r2SCAN-D4//ωB97X-D3(BJ) gives the post-reaction complex for the gas-phase ligand metathesis SiH$_2$Cl$_2$ + AlI$_3$ → SiH$_2$ClI + AlClI$_2$ (singlet) (remark: not checked against measurements) a ΔH_298 with respect to the isolated reactants of -29.7 kJ mol⁻¹.
DFT-PBEsol predicts that S substituting for Al at the coincidence interface of NiAl(110) with Si-terminated 3C-SiC(111) (one solute atom per 1.16 nm², matched at 10:14 surface cells, rotated by 10.9°, SiC strained by 1.4% and -0.6%) (remark: the same calculation in r2SCAN missed its lab check; an idealized interface, with no sites tried inside the SiC) has a Rice-Wang change in cleavage work per impurity atom (negative when embrittling), impurity left on the NiAl side of the cleaved interface of -0.01 eV.
ωB97M-V//ωB97X-D3(BJ) predicts that formation of the SiH$_3$⁻ fragment ion from gas-phase P(SiH$_3$)$_3$⁻ by neutral loss of P(SiH$_3$)$_2$ (remark: not checked against measurements; the ion is at best metastable) has a 0 K dissociation energy of 1.62 eV.
scalar-relativistic r2SCAN gives an isolated system of one neutral krypton atom and one neutral tellurium atom (lowest electronic state found, the interaction energy over the bare nuclei's repulsion) (remark: not checked against measurements) a screening function of the repulsive pair potential at 1.3 Å of 0.00364, a screening function of the repulsive pair potential at 1.4 Å of 0.00271, a screening function of the repulsive pair potential at 1.5 Å of 0.00200, a screening function of the repulsive pair potential at 1.6 Å of 0.00146, a screening function of the repulsive pair potential at 1.8 Å of 0.000771 and a screening function of the repulsive pair potential at 2 Å of 0.000405.
PBE0-D3(BJ)//ωB97X-D3(BJ) gives the gas-phase dissociation MoOCl(OtBu) → MoCl(OtBu) + O (remark: not checked against measurements) a 0 K bond dissociation energy of 6.52 eV.
DFT-PBEsol gives polar orthorhombic (Pca21) ZrO2 with La on 3.12% of the cation sites and Cl on 1.56% of the anion sites (stress-free, one quasi-random Zr31LaO63Cl cell) (remark: not checked against measurements) a unit-cell edge length a of 5.288 Å, a cell parameter b of 5.087 Å and a lattice constant c of 5.100 Å.
r2SCAN+rVV10 gives Pca21-phase ZrO$_2$ with Ce on 6.25% of cation sites, the Ce dopants taking adjacent cation planes normal to the polar phase's c axis in succession (stress-free, Zr30Ce2O64 cell, single domain, axis 1 the long one and 3 along the polarization as counted from fluorite) (remark: not checked against measurements) a C11 of 362 GPa, a C22 of 381 GPa, a C33 of 366 GPa, a C23 of 127 GPa, a C13 of 110 GPa and a C12 of 146 GPa.
LAK on r2SCAN geometries predicts that an In atom (bonded to 5 O; 3.66 Å from the defect) at an O vacancy holding one H (charge +1; as H on metal; the missing O was bonded to 1 In, 2 Ga and 1 Zn; nearest metals Ga at 1.8 Å, Zn at 2.1 Å, In at 2.3 Å, Ga at 2.3 Å and Ga at 3.4 Å) in amorphous InGaZnO4 (remark: such values missed their lab check, which had only other elements; a learned potential made the glass) has a quadrupole coupling constant C_Q of ¹¹⁵In of -154 MHz.
RPBE//r2SCAN+rVV10 predicts that the etch step *GaCl + *N + HF(g) + HF(g) → *GaCl-F + *N-H + HF(g) (HF splitting its H-F bond over GaCl and N, with a second HF as the proton's relay) on GaN(0001), with three Cl for every four top Ga atoms (at a site where one N atom starts bonded to Ga at 1.93, Ga at 1.94, Ga at 1.95, Ga at 1.98 Å, 1.05 nm² cell) (remark: not checked against measurements; other bonds change too; the polar slab has an unscreened field) has a joint adsorption energy of both molecules prior to reaction, with negative values for bound states of 0.29 eV and an energy of reaction at the most favorable site found, from isolated reactants to desorbed products of 1.27 eV.
harmonic transition-state theory on RPBE//rev-vdW-DF2 predicts that the reaction N2H4* → 2 NH2* on Ir(111) precovered with 1.9 (MeCp) per nm² (1.61 nm² cell) (remark: any barrier to entering the layer is left out) has a log10 of the reactive sticking coefficient at 300 °C, neglecting site blocking by the layer of -6.0.
r2SCAN ΔSCF on r2SCAN+rVV10 geometries predicts that an Al atom (bonded to 2 C and Cl) of gaseous chlorodimethylaluminium (AlMe2Cl) (isolated molecule) (remark: its lab check passed, but lacked some of these elements) has an Al 2p3/2 binding energy shift relative to Al bonded to 3 Cl in gas-phase AlCl$_3$ of -2.18 eV, an initial-state contribution to the Al 2p3/2 core-level shift relative to Al bonded to 3 Cl in gas-phase AlCl$_3$ of -2.27 eV and a final-state term of ΔBE(Al 2p3/2) vs. gas-phase AlCl$_3$ (reference Al bonded to 3 Cl) of 0.09 eV.
ωB97X-D3(BJ) predicts that gaseous WHF2⁻ (triplet, anion of: difluorohydridotungsten) (remark: a ground state's spin is unsure) has an E$_{ZPE}$ of 0.238 eV.
r2SCAN+rVV10 gives zinc and tantalum co-doped zinc blende AlN, 4.17 at.% Zn and 2.08 at.% Ta on the cation sublattice (stress-free, one quasi-random Al45Zn2TaN48 cell) a volume per cation of 21.08 Å^3.
DFT-r2SCAN gives an O atom (bonded to 3 In and 1 Zn at 2.06 to 2.34 Å) in amorphous In-Ga-Zn oxide (In:Ga:Zn = 5:1:3) (defect-free, quenched sample 3) (remark: such values missed their lab check; a learned potential made the glass) a NQCC C_Q for ¹⁷O of 3.47 MHz and a η$_Q$ of 0.68.
transition-state theory on RPBE//r2SCAN+rVV10 predicts that the reaction CH3(g) + H* → CH4(g) (abstraction by a radical) at a surface Si atom on H-covered 3C-SiC(001)-2×1 (1.52 nm² cell) (remark: r2SCAN+rVV10 missed its lab check on barriers) has a log10 of the rate in s⁻¹ per unoccupied site for gas-phase reactant at 1 Torr crossing the barrier at 1100 °C of 3.2, a log10 of the rate in s⁻¹ per unoccupied site for gas-phase reactant at 1 Torr crossing the barrier at 1350 °C of 3.5 and a log10 of the rate in s⁻¹ per unoccupied site for gas-phase reactant at 1 Torr crossing the barrier at 1600 °C of 3.7.
r2SCAN+rVV10 predicts that tricarbonyl(2,3-dimethylbutadiene)ruthenium adsorbed on a full inhibitor layer of 3-hexyne (bound by hexyne → C6H9* + ½ H2; 2.8 per nm²), less one molecule per cell, on pristine TiN(100) (1.78 nm² cell) (remark: not checked against measurements; its electronic state is in doubt; the adsorbed precursor has a lower state, perhaps behind a barrier) has a molecular E$_{ads}$, negative for exothermic adsorption of -0.94 eV.
ωB97X-D3(BJ) predicts that SiHCl$_3$ + Si$_2$H$_6$ → SiH$_3$SiHCl$_2$ + SiH$_3$Cl (silylation, gas phase) has a reaction entropy change ΔS at 298 K and a pressure of 1 bar of 15.8 J/(mol K) and a ZPE contribution to the enthalpy of reaction of 1.2 kJ mol⁻¹.
DFT (LDA) predicts that tetragonal (P42/nmc) ZrO$_2$ co-doped with Gd on 6.25% and Sc on 6.25% of the cation sites, with compensating vacancies on 3.12% of the O sites (stress-free, one quasi-random Zr28Gd2Sc2O62 cell) (remark: not checked against measurements) has a pseudocubic short-axis length of 5.053 Å, a b$_{pc}$ (a$_{pc}$ ≤ b$_{pc}$ ≤ c$_{pc}$) of 5.062 Å and a pseudocubic long-axis length of 5.080 Å.
transition-state theory on rev-vdW-DF2//r2SCAN+rVV10 gives the etch step (*O)3SiCl + Cl2(g) → (*O)2SiCl2 + *OCl (Cl2 breaking the Si-O back bond) on amorphous SiO$_2$ with a surface OH density of 4.1 nm⁻² (at the Si that starts bonded to O at 1.61, O at 1.63, O at 1.64 and Cl at 2.01 Å, whose 1.64 Å bond breaks, 1.45 nm² cell) (remark: r2SCAN+rVV10 missed its lab check on barriers; a lower path may exist; one patch of a glass that a learned potential made; one site of one small amorphous model; the surface is metastable, as it has a lower form) a log10 of the forward rate per vacant site (s⁻¹) from the gas at a reactant partial pressure of 1 Torr and 25 °C of -36.3, a log10 of the forward rate per vacant site (s⁻¹) from the gas at a reactant partial pressure of 1 Torr and 250 °C of -19.6, a log10 of the forward rate per vacant site (s⁻¹) from the gas at a reactant partial pressure of 1 Torr and 600 °C of -10.6, a log10 of the rate constant in s⁻¹ for reaction from the adsorbed state at 25 °C of -33.9, a log10 of the rate constant in s⁻¹ for reaction from the adsorbed state at 250 °C of -14.2 and a log10 of the rate constant in s⁻¹ for reaction from the adsorbed state at 600 °C of -3.8.
DFT-r2SCAN gives polar orthorhombic (Pca21) ZrO2 with Mg on 3.12% of the cation sites and compensating vacancies on 1.56% of the O sites ((111) film at 0% biaxial strain, one quasi-random Zr31MgO63 cell, single domain, axis 1 the long one and 3 along the polarization as counted from fluorite) (remark: not checked against measurements) a 33 component of the piezoelectric stress tensor e of -1.34 C/m², a 31 component of the piezoelectric stress tensor e of -1.83 C/m², a 32 component of the piezoelectric stress tensor e of -1.84 C/m², a 15 component of the piezoelectric stress tensor e of -0.30 C/m² and a 24 component of the piezoelectric stress tensor e of 0.70 C/m².
LAK on r2SCAN geometries gives a Ga atom (neighbours O at 1.83, 1.86, 1.87 and 1.90 Å; nearest metal Ga at 2.97 Å; 4.62 Å from the defect) at an O vacancy holding one H (charge 0; as H on metal; the missing O was bonded to 3 Ga; nearest metals Ga at 1.7 Å, Ga at 1.8 Å, Ga at 2.0 Å, Ga at 3.2 Å and Ga at 3.5 Å) in amorphous Ga-Zn-O with Ga:Zn = 5:1 (remark: a learned potential made the glass; this form is never the stable one in HSE06) a s contribution to the local spin moment in the PAW sphere of 0.006 electrons, a p-orbital spin population in the atom's PAW sphere of 0.005 electrons and a d component of the site-projected spin magnetisation (PAW sphere) of 0.001 electrons.
ωB97M-V/C-PCM//B3LYP-D4 with no outer waters predicts that the aqueous equilibrium [GeF3]⁻ + F⁻ ⇌ [GeF4]²⁻ (remark: the same calculation in ωB97M-V/SMD missed its lab check) has a binding constant expressed as log10 K at 25 °C of -3.9.
HISS gives interstitial C near the interface of SiO2 on 4H-SiC(11-20) (2.2 Å into the amorphous SiO2 from interface 1, bonded to 1 O + 1 Si at charge +2, bonded to 1 O + 2 Si at charge -2) (remark: one site in one model; one charge is only metastable; includes a wider rearrangement of the stack; not converged with the cell's size; the same calculation in HSE06 missed its lab check) a (-1/-2) charge transition level above the VBM of 4H-SiC of 4.94 eV.
rev-vdW-DF2 predicts that COOH adsorbed on the Al/Ir-terminated IrAl(110) surface has a q$_{ads}$ (Bader) of -0.59 e, an adsorption-induced work function change at a coverage of one adsorbate per 1.02 nm² of 0.08 eV and a largest harmonic frequency of the adsorbed species of 3587 cm^-1.